Calculated properties

clean Si(001)-2x1, reaction AsH3(g) → AsH2* + H* (dissociative adsorption) at the two atoms of one dimer (bare Ge and bare Ge), periodic surface cell, 2.36 nm² by transition-state theory on HSE06-D3(BJ)//r2SCAN+rVV10 (remark: r2SCAN+rVV10 missed its lab check on barriers) -> log rate (base 10, s⁻¹ per free site) with the gas at 1 Torr as the initial state, at 400 °C 3.9, log rate (base 10, s⁻¹ per free site) with the gas at 1 Torr as the initial state, at 600 °C 3.6, log rate (base 10, s⁻¹ per free site) with the gas at 1 Torr as the initial state, at 800 °C 3.5, log rate (base 10, s⁻¹ per free site) with the gas at 1 Torr as the initial state, at 1000 °C 3.4
alpha-alumina, C_O-N_O, in the q = -1 charge state by r²SCAN -> O Bader charge (mean of 2 atoms, 2.6 Å from defect centre) -1.68 e, q_Bader(Al) for one atom 2.6 Å from the defect center 2.48 e, q_Bader(O) for one atom 3.0 Å from the defect center -1.69 e, q_Bader(Al) for one atom 3.4 Å from the defect center 2.50 e, O Bader charge (mean of 2 atoms, 3.5 Å from defect centre) -1.68 e, q_Bader(Al) for one atom 4.2 Å from the defect center 2.50 e
ferroelectric Pca2_1 ZrO₂(001) film sandwiched between Mo(110) electrodes under short-circuit conditions, body-centred cubic Mo strained onto a film of 6 cation planes, atomically abrupt contacts, single-domain state, zero of polarisation at cubic fluorite by HSE06 band edges on the r2SCAN+rVV10 line-up (remark: this method missed its lab check; the film is so thin that its interfaces distort its middle) -> Φn (P pointing away from the interface) 1.82 eV, electron SBH at the interface on the head side of the polarization vector 1.71 eV, depth of the valence-band maximum below the electrode Fermi level (P away from the interface) 3.77 eV, hole barrier height for polarization directed toward the interface 3.87 eV
amorphous oxide with a metal composition of In:Ga:Zn = 2:1:1, O atom (bonded to 2 In and 1 Ga; 3.66 Å from the defect) at an O vacancy holding one H (charge -1; as H on metal; the missing O was bonded to 2 In and 1 Ga; nearest metals In at 1.9 Å, Ga at 2.1 Å, In at 2.3 Å, Zn at 2.7 Å and Zn at 3.2 Å) by r²SCAN (remark: such values missed their lab check; a learned potential made the glass; it may ionize in a larger cell; metals trap two of the electrons, and in HSE06 such forms are almost never as stable as charge +1) -> ¹⁷O quadrupole coupling constant (C_Q) 5.89 MHz, ηQ 0.65
AlMe3 adsorbed on β-Si3N4(0001) with 6.0 OH and 6.0 NH per nm², adsorbed as the whole molecule, 0.67 per square nanometre by HSE06-D3//r2SCAN+rVV10 (remark: not checked against measurements; the surface is metastable, as it has a lower form) -> E_ads (vs. ½ Al2Me6) -0.68 eV
Al(CH₃)₂ClI* on γ-TiAl(110) with Al termination by rev-vdW-DF2 (remark: this method missed its lab check) -> reaction energy of formation from solid aluminum and the gases CH₄, HCl, HI and H₂ -2.43 eV
otherwise H-covered Si(110), reaction AlCl3(g) → AlCl2* + Cl* (dissociative adsorption) at two bonded surface atoms (bare Si and bare Si), 1.25 nm² cell by rev-vdW-DF2//r2SCAN+rVV10 (remark: not checked against measurements) -> energy change on going from the separated reactants to the product -1.96 eV
clean Ge(001)-2x1, reaction In (second layer) + Ge (top layer) → In (top layer) + Ge (second layer) (direct exchange between the top two layers; the two bonded atoms swap places directly, with no adatom or vacancy to help), periodic surface cell, 2.56 nm² by transition-state theory on HSE06-D3(BJ)//r2SCAN+rVV10 (remark: not checked against measurements; its electronic state is in doubt) -> lg(k/s⁻¹), intermediate → TS, at 300 °C 5.0, lg(k/s⁻¹), intermediate → TS, at 400 °C 6.2, lg(k/s⁻¹), intermediate → TS, at 500 °C 7.1
amorphous Ga2O3, Ga atom (neighbours O at 1.87, 1.91, 1.96, 1.97 and 1.99 Å; nearest metal Ga at 2.87 Å; 6.83 Å from the defect) at an O vacancy holding two H (charge +1; as one H on metal and a hydroxyl; the missing O was bonded to 3 Ga; nearest metals Ga at 2.0 Å, Ga at 2.2 Å, Ga at 2.6 Å, Ga at 2.7 Å and Ga at 2.9 Å) by r²SCAN (remark: a learned potential made the glass; this form is never the stable one in HSE06) -> spin-up minus spin-down s-electron count in the atomic PAW sphere 0.004 electrons, p-electron spin moment of the atom within its PAW sphere 0.002 electrons, on-site d spin population (PAW sphere) 0.001 electrons
α-cristobalite SiO₂(101) surface with 4.9 single silanols/nm², etch step (*O)2(*S)SiF + HF(g) + H2O(g) → (*O)2SiF2 + *SH + H2O(g) (HF breaking the Si-S back bond, with H2O as the proton's relay; S in place of one of the site's O neighbours), supercell cross-section 1.63 nm² by transition-state theory on HSE06-D3(BJ)//r2SCAN+rVV10 with a ωB97M-V cluster correction (remark: r2SCAN+rVV10 missed its lab check on barriers; the products lie above the transition state) -> common logarithm of the rate coefficient in s⁻¹ for crossing the barrier from the adsorbed state at 25 °C -5.8, common logarithm of the rate coefficient in s⁻¹ for crossing the barrier from the adsorbed state at 250 °C 1.8, common logarithm of the rate coefficient in s⁻¹ for crossing the barrier from the adsorbed state at 600 °C 5.9
Fe(C₂H₃O₃)(H₂O)₄²⁺ (aq), octahedral, sextet, ligand bound by 1 alcohol O and 1 carboxyl O, protonated at carboxyl O; ligand, in any protonation state: glycolate by B3LYP-D4/C-PCM with no outer waters -> largest harmonic wavenumber 3809 1/cm
short-circuited TiN(111)/Pca2_1-ZrO₂(001)/TiN(111) heterostructure with each electrode terminated by its Ti plane, 8 cation layers thick, TiN (NaCl structure) strained to the film's in-plane lattice, single-domain state, abrupt interfaces, polarization zero at cubic fluorite by TASK on r2SCAN+rVV10 geometries (remark: the same calculation in HSE06 missed its lab check; a band edge is near the Fermi level in r2SCAN+rVV10, so carriers may spill into the film) -> Φn (P pointing away from the interface) 1.01 eV, electron SBH at the interface on the head side of the polarization vector 0.16 eV, depth of the valence-band maximum below the electrode Fermi level (P away from the interface) 4.14 eV, hole barrier height for polarization directed toward the interface 4.98 eV
Ta substituting for Ti at the (011) twin boundary in C54 TiSi2, one solute atom per 1.13 nm², with a the shortest axis and c the longest by RPBE (remark: not checked against measurements) -> ΔE_seg for the lowest-energy segregation site, bulk TiSi₂ substitutional reference (negative = attractive) 0.06 eV
hydrogenated amorphous Si network (H₁₂Si₁₀₈) in which 10% of the atoms are H, reaction Si-Si + HF → Si-F + H-Si of one molecule with one Si-Si bond, at one 2.43 Å bond picked for a low product, with the attacked Si bonded to 4 Si, and the leaving Si to 4 Si at angles of 62°, 91° and 119° to the bond, at the transition state by r2SCAN+rVV10 (remark: a learned potential made the glass; other bonds change too; the highest of 2 saddles) -> imaginary frequency ωi of the unstable mode in an otherwise rigid glass 511 1/cm, r(Si_attacked···Si_leaving) 2.54 Å, distance from the molecule-derived F to the attacked Si site 2.90 Å, separation between the incoming molecule's F and the transferred H 1.21 Å, distance between the leaving-group silicon and the transferring hydrogen 3.22 Å
Mg-Zr co-doped wurtzite GaN with 16.7% Mg and 16.7% Zr on the cation sites, 0 GPa, Ga₃₂Mg₈Zr₈N₄₈ quasirandom supercell, single configuration by HSE (remark: not checked against measurements) -> electromechanical coupling coefficient k_t² 9.8 %
first transition state in the aqueous oxidation of the Si-H bond of Si(SiH3)(PH2)(OH)-H (a cluster model of silicon with phosphorus) by HO2⁻, 3 further explicit waters, etchant at 1 mol/L, multistep oxidation; at this point: Si-O forms by B3LYP-D4/C-PCM -> Si–H distance to the leaving group 1.509 Å, imaginary frequency magnitude 82 1/cm, d(Si–O) of the forming bond 2.348 Å, angle between the incoming and leaving groups at the reaction center 176 °
gas-phase dissociation BBr3(thf)⁺ → BBr3⁺ + THF, thf: tetrahydrofuran by ωB97M-V//ωB97X-D3(BJ) (remark: not checked against measurements) -> dissociation energy at 0 K 2.39 eV
near-interface O vacancy in SiO₂/4H-SiC(112̄0), z = 4.0 Å into a-SiO₂ (z = 0 at interface 2), bonding neighbors: 2 Si by TASK (remark: one site in one model; a metastable level in HSE06; not converged with the cell's size; the same calculation in HSE06 missed its lab check) -> thermodynamic charge-state transition energy (+2/+1) measured from the valence band top of 4H-SiC 0.74 eV
reduced-density amorphous InGaZnO₄ (ρ = 5.53 g cm⁻³), O atom (bonded to 1 In, 1 Ga and 1 Zn; 3.73 Å from the defect) at an O vacancy holding one H (charge -1; as H on metal; the missing O was bonded to 3 In and 1 Ga; nearest metals Ga at 2.0 Å, In at 2.2 Å, In at 2.3 Å, In at 2.7 Å and In at 3.0 Å) by HSE06 on r2SCAN geometries (remark: such values missed their lab check; a learned potential made the glass; metals trap two of the electrons, and in HSE06 such forms are almost never as stable as charge +1; the sign means little, as η is near 1) -> ¹⁷O quadrupole coupling constant (C_Q) 5.50 MHz
transformation of Si(OH)₃(OHf(OH)₃) into P(O)(OH)₂(OHf(OH)₃) by aqueous H₃PO₄ with Si(OH)₄ as the by-product, undissociated species, c = 1 mol/L, pure H2O as implicit solvent only by PBE0-D3(BJ)/SMD//B3LYP-D4 (remark: checked against only a few measurements) -> ΔG_rxn at 25 °C -11.7 kJ/mol
gaseous FeF(CO), name: carbonylfluoroiron by binary-encounter-Bethe (BEB) theory on Hartree-Fock orbitals with an ωB97M-V threshold (remark: not checked against measurements; its ionization threshold is unsure; Hartree-Fock's electronic state may differ from DFT's) -> total EI cross section (70 eV) 6.10 Å², total EI cross section (100 eV) 6.44 Å², total EI cross section (200 eV) 5.87 Å², total EI cross section (500 eV) 3.92 Å², total EI cross section (1000 eV) 2.52 Å²
gas-phase dissociative ionization e⁻ + MgMe(OH) → MgMe + OH⁺ + 2 e⁻ by PBE0-D3(BJ)//ωB97X-D3(BJ) (remark: not checked against measurements) -> thermochemical onset at 0 K 17.43 eV
Br in place of one Si atom 2.7 Å below the Si-terminated IrSi(011) surface, axes b < a < c by r2SCAN+rVV10 on rescaled rev-vdW-DF2 geometries (remark: the same calculation in rev-vdW-DF2 missed its lab check on pure metals; a whole plane shifted sideways, so it may depend on the slab's size; reference state: a whole plane shifted sideways, so it may depend on the slab's size) -> ΔE_seg (this site minus the equivalent site at 4.5 Å depth) 0.73 eV
HfO₂ (amorphous, 6.7 surface OH per nm²), P atom (bonded to 3 H, and to Hf of the surface) of intact adsorbed PH3, coverage = 0.84/nm2 by r2SCAN ΔSCF on r2SCAN+rVV10 geometries (remark: its lab check passed, but had no case like this; one small patch, and a learned potential made the glass) -> BE(P 2p3/2) relative to E_vac of the surface prior to adsorption (single-line experimental calibration) 136.00 eV
gas-phase reaction SnH2Me2 → SnH2Me + Me by a collision-limit estimate on PBE0-D3(BJ) (remark: not checked against measurements) -> upper limit of log10 k∞ (k∞ in s⁻¹) at 200 °C -12.7, upper limit of log10 k∞ (k∞ in s⁻¹) at 300 °C -7.3, upper limit of log10 k∞ (k∞ in s⁻¹) at 400 °C -3.5
δ-Ni2Al3 (space group P-3m1), (0001) top surface, current in that plane and perpendicular to [11-20], single crystal with fully diffuse surfaces by r2SCAN + a Boltzmann size-effect model (remark: not checked against measurements; its bulk resistivity comes from a calculation that missed its lab check) -> line resistivity at 295 K (5 nm CD, aspect ratio 1) 25.3 uOhm cm, line resistivity at 295 K (10 nm CD, aspect ratio 1) 15.0 uOhm cm, line resistivity at 295 K (20 nm CD, aspect ratio 1) 9.65 uOhm cm
YIr3B2 (space group P6/mmm), r2SCAN structure by r²SCAN -> ρ₀λ product along a (constant mean free path approximation) 24.9 ×10⁻¹⁶ Ω m², resistivity–mean free path product for transport along c, constant-λ approximation 8.99 ×10⁻¹⁶ Ω m², ρλ product (constant mean free path, from the direction-averaged conductivity) 15.7 ×10⁻¹⁶ Ω m²
N_O defect in a-In-Zn-O (In/Zn = 1/5) by HISS (remark: a learned potential made the glass; not checked against measurements, and a related check on crystals missed; a single hole may be bound too weakly) -> standard deviation over sites of the effective correlation energy U 0.37 eV
neutral Co atom interacting with a neutral Mo atom in vacuum, for the lowest-energy unrestricted determinant found by scalar-relativistic r2SCAN -> twice the total spin projection (2S_z) at 0.25 Å 1, twice the total spin projection (2S_z) at 0.3 Å 1, twice the total spin projection (2S_z) at 0.35 Å 1, twice the total spin projection (2S_z) at 0.4 Å 1, twice the total spin projection (2S_z) at 0.45 Å 1, twice the total spin projection (2S_z) at 0.5 Å 1
HF₂⁻-mediated Si–N bond breaking in the SiH(OH)₂-NHSiH₃ cluster model of silicon nitride in water, 3 extra explicit H2O, [etchant] = 1 M, associative pathway by PBE0-D3(BJ)/SMD//B3LYP-D4 (remark: this method missed its lab check; the change with temperature is unreliable; ωB97M-V's Si-N barriers are far below those from measured etch rates) -> log10(k_Eyring/s⁻¹) per bond at 80 °C with 1 mol/L etchant 3.2
the aqueous cleavage of the Sn-O bond of Sn(OH)3-OSn(OH)3 (a cluster model of SnO2) by acid hydrolysis with H3O⁺, 3 further explicit waters, etchant at 1 mol/L, hydrolysis by ωB97M-V/SMD//B3LYP-D4 (remark: this method missed its lab check; the change with temperature is unreliable; the metal has fewer neighbors than in many solids, so may react far more easily than its film; the metal may hold too few waters; ωB97M-V's barriers on metals are below measured ones; forms with a further bridge, which can be much lower, were left out) -> Gibbs free energy barrier at 80 °C (largest rise from the reactants or any preceding minimum) 49.5 kJ/mol, log10(k_Eyring/s⁻¹) per bond at 80 °C with 1 mol/L etchant 5.6, Gibbs free energy barrier at 160 °C (largest rise from the reactants or any preceding minimum) 50.7 kJ/mol, log10(k_Eyring/s⁻¹) per bond at 160 °C with 1 mol/L etchant 6.8
the gas-phase abstraction Pt(CH3)3Cp + OH → Pt(CH2)(CH3)2Cp + H2O by PBE0-D3(BJ)//ωB97X-D3(BJ) (remark: the same calculation in ωB97M-V missed its lab check on transition metals' reaction enthalpies) -> ΔHr(T = 298 K) -75.4 kJ/mol